A neutral gallium antisite on the phosphorus site (site 1 of 4) in In6GaP4As3 (P1, #1) (28-atom cell, chemical potentials of the pure elements) was studied in r2SCAN meta-GGA, where its defect formation enthalpy ΔHf equals 2.3 eV.
Within GGA-PBEsol, a neutral palladium antisite on the magnesium site in MgPd4Sb (C2/m, #12) (36-atom cell, chemical potentials of the pure elements) is found to have a defect formation enthalpy ΔHf of 1.1 eV.
Hf substituting for Zr in ZrF4 (I41/amd) (1 in 8) was studied in DD-RSH-CAM, where its calculated max. energy gap near EF equals 11.80 eV and its calculated occupied-unoccupied gap equals 11.80 eV.
Within rev-vdW-DF2, VSnS2Se2 (P2/m, #10) is found to have a magnetization M of 0.1 μB per atom.
The (10-10) surface plane of La3Pt2NiSn3 (P-62m, #189) (film thickness 6.6 Å) was studied in GGA-PBEsol, where its electronic DOS in a window of about ±0.2 eV centered on the Fermi energy equals 0.877 states/eV per atom.
In3Al6B2C (C2/m, #12) was studied in GGA-PBEsol, where its ΘD (elastic) equals 336.8 K.
Within PET-MAD-S 1.6 (machine-learned potential), a neutral zinc monovacancy in Ni3ZnSi2 (P6/mmm, #191) (36-atom cell, chemical potentials of the pure elements) is found to have a defect formation enthalpy ΔHf of 1.7 eV.
Within HSE06 hybrid DFT, the (100) surface plane of stannite CuZn2InS4 (film thickness 13.6 Å) is found to have a calculated bandgap of 2.4 eV.
The (100) surface plane of Ba2Y2Ge2O (I4/mmm, #139) (film thickness 9.3 Å) was studied in r2SCAN+D3(BJ), where its calculated bandgap equals 0.0 eV.
A (010) film of Fe2P2O7 (approximately 12 Å thick) was studied in r2SCAN meta-GGA, where its ionization potential (IP) equals 4.1 eV.
A neutral niobium monovacancy in NbSiC2 (Pmn2_1, #31) (32-atom cell, chemical potentials of the pure elements) was studied in r2SCAN+rVV10 (remark: doubtful: it includes the strain energy of another functional's geometry), where its defect formation enthalpy ΔHf equals 2.7 eV.
A sheet of NbOBr2 (P-1, #2) (1 layer thick) was studied in rev-vdW-DF2, where its electron effective mass m* equals 0.68 m_e.